[PBEsol on rescaled r²SCAN geometries] cubic CoSi (cobalt monosilicide) (P2₁3, no. 198), V_Co–I complex (remark: not checked against measurements; the small cell strains the interstitial, raising its energy): log₁₀(N_vac/N_host) for a trapped I fraction of 0.5 at T = 100 °C = -49.9, log₁₀(N_vac/N_host) for a trapped I fraction of 0.5 at T = 400 °C = -27.5, log₁₀(N_vac/N_host) for a trapped I fraction of 0.5 at T = 800 °C = -17.2
[r²SCAN+rVV10 on rescaled r²SCAN geometries] IrSi (Pnma), I trapped at a vacancy of Ir (remark: not checked against measurements; the lowest interstitial has a host atom off its site, which may take a high barrier to reach; the small cell strains the interstitial, raising its energy): log₁₀(N_vac/N_host) for a trapped I fraction of 0.5 at T = 100 °C = -29.1, log₁₀(N_vac/N_host) for a trapped I fraction of 0.5 at T = 400 °C = -16.1, log₁₀(N_vac/N_host) for a trapped I fraction of 0.5 at T = 800 °C = -10.1
[r2SCAN] orthorhombic RhSi (rhodium monosilicide) (Pnma, no. 62), V_Rh–I complex (remark: not checked against measurements; the lowest interstitial has a host atom off its site, which may take a high barrier to reach; the small cell strains the interstitial, raising its energy): log₁₀(N_vac/N_host) for a trapped I fraction of 0.5 at T = 100 °C = -37.0, log₁₀(N_vac/N_host) for a trapped I fraction of 0.5 at T = 400 °C = -20.6, log₁₀(N_vac/N_host) for a trapped I fraction of 0.5 at T = 800 °C = -12.9